Ru(0001) (clean surface), reaction C4H10N* → C4H9N + H* at a full inhibitor layer of butylamine (bound by BuNH2 → C4H10N* + ½ H2; 2.5 per nm²), 1.57 nm² of surface per supercell by r2SCAN+rVV10 => dTS(C–H) of the bond cleaved in the reaction 1.52 Å, dTS(C–Ru) of the bond cleaved in the reaction 2.15 Å, dTS(N–Ru) of the bond cleaved in the reaction 2.19 Å, lower bound on the imaginary frequency of the transition state 937 cm-1, ZPVE contribution to the activation energy -0.19 eV
clean c-TaN(100), distorted, reaction Si(nPr)(OMe)3 → C6H15O3Si* + H* (by C-H scission, on the surface's metal atoms; Si(nPr)(OMe)3 = trimethoxy(propyl)silane), 1.54 nm² of surface per supercell by r2SCAN+rVV10 (remark: a structure isn't fully relaxed; its electronic state is in doubt; the ideal slab's distortion is peculiar to this cell) => dTS(C–H) of the bond cleaved in the reaction 1.49 Å, lower bound on the imaginary frequency of the transition state 755 cm-1, zero-point energy correction to the transition-state energy relative to the separated reactants -0.07 eV
clean (100)-oriented TiN surface, reaction LaCp3 → C15H14La* + H* (by C-H scission, on the surface's metal atoms; LaCp3 = tris(cyclopentadienyl)lanthanum), 1.16 nm² of surface per supercell by r2SCAN+rVV10 => dTS(C–H) of the bond cleaved in the reaction 1.46 Å, lower bound on the imaginary frequency of the transition state 1171 cm-1, zero-point energy correction to the transition-state energy relative to the separated reactants -0.22 eV
W(110) (clean surface), reaction C3H7O* → C3H6O + H* at a full inhibitor layer of isopropanol (bound by iPrOH → C3H7O* + ½ H2; 4.0 per nm²), 1.48 nm² of surface per supercell by r2SCAN+rVV10 => dTS(C–H) of the bond cleaved in the reaction 1.52 Å, lower bound on the imaginary frequency of the transition state 994 cm-1